Calculations on lithium metaniobate in R3c, no. 161 (LiNbO3-type structure, in compression along [10-10], other stresses relaxed) with r²SCAN yield a transverse strain ε_[-12-10] under an applied compressive strain of 0.8% of 0.2 %, a transverse strain ε_[-12-10] under an applied compressive strain of 2% of 0.5 %, a transverse strain ε_[-12-10] under an applied compressive strain of 4% of 0.9 %, a transverse strain ε_[-12-10] under an applied compressive strain of 6% of 1.3 %, a transverse strain ε_[-12-10] under an applied compressive strain of 8% of 1.7 % and a transverse strain ε_[-12-10] under an applied compressive strain of 10% of 2.0 %.

With PBE0-D3(BJ) on r²SCAN+rVV10 geometries, we obtain for the reaction Si-O + H2S → Si-SH + H-O of one molecule with one Si-O bond in a-SiO2 (at one 1.61 Å bond picked as typical, with the attacked Si bonded to 4 O, and the leaving O to 2 Si at an angle of 158° to the bond) (remark: not checked against measurements; a learned potential made the glass) an energy of the pre-reaction complex relative to the gas-phase molecule and the bare glass of -0.40 eV.

With r²SCAN+rVV10, we obtain for an anatase-based superlattice with TiO2 and ZrO2 layers parallel to the (001) plane (3 and 1 cation planes in turn, stress-free, space group C2) (remark: not checked against measurements; its symmetry isn't settled) an ECoN(Zr) of 5.7, a maximum Zr displacement from the ideal position of 0.00 Å and a maximum O displacement from the ideal position of 0.20 Å.

With PBE0-D3(BJ)//ωB97X-D3(BJ), we obtain for the electron-impact fragmentation of InH(NH2)2 gas into the positive ion InH(NH2)⁺ and the negative ion NH2⁻ (remark: not checked against measurements; a structure keeps a stray imaginary mode) a thermochemical threshold E_th(0 K) of 9.13 eV.